Simulation summary

Co₄ZnGa₃ in P4/mmm, (110)-oriented surface, 4.0 Å slab / HISS / density of electronic states g(E) within roughly 0.2 eV on either side of the Fermi level: 0.202 states/eV per atom / degree of spin polarisation around E_F: 16.94 % / maximum local spin moment: 1.863 μ_B
TaRuSi in Pnma, (010)-oriented surface, 3.8 Å slab / optB88-vdW / density of electronic states g(E) within roughly 0.2 eV on either side of the Fermi level: 0.822 states/eV per atom
HfPdAs in P-62m, (10-10)-oriented surface, 17.2 Å slab / rev-vdW-DF2 / density of electronic states g(E) within roughly 0.2 eV on either side of the Fermi level: 0.632 states/eV per atom
YZrAs in I4/mmm, (100)-oriented surface, 8.1 Å slab / MGGAC / density of electronic states g(E) within roughly 0.2 eV on either side of the Fermi level: 0.978 states/eV per atom
Sr₂GaSbP in P2₁/m / DFT-r2SCAN / density of electronic states g(E) within roughly 0.2 eV on either side of the Fermi level: 0.379 states/eV per atom
VCoNi2Si5 in Imm2 / DFT (LDA) / density of electronic states g(E) within roughly 0.2 eV on either side of the Fermi level: 0.367 states/eV per atom
TaPtCuZn in F-43m, (110)-oriented surface, 8.7 Å slab / DFT-r2SCAN / density of electronic states g(E) within roughly 0.2 eV on either side of the Fermi level: 0.614 states/eV per atom
Mg₃ZnAl₃ in P6₃/m, (0001)-oriented surface, 11.7 Å slab / DFT-r2SCAN / density of electronic states g(E) within roughly 0.2 eV on either side of the Fermi level: 0.352 states/eV per atom
AuSn5P4 in I4/mmm, (001) surface, 13.8 Å film / DFT-PBEsol / density of electronic states g(E) within roughly 0.2 eV on either side of the Fermi level: 0.385 states/eV per atom
TaWN in P4/nmm, (100)-oriented surface, 7.7 Å slab / rev-vdW-DF2 (remark: doubtful) / density of electronic states g(E) within roughly 0.2 eV on either side of the Fermi level: 0.617 states/eV per atom
rock-salt ZrN in Fm-3m, (001) surface, 20.5 Å film / DFT (LDA) / density of electronic states g(E) within roughly 0.2 eV on either side of the Fermi level: 0.348 states/eV per atom
B19 TiPd / DFT-HSE06 / density of electronic states g(E) within roughly 0.2 eV on either side of the Fermi level: 0.780 states/eV per atom / average Fermi velocity: 4.196 10⁵ m/s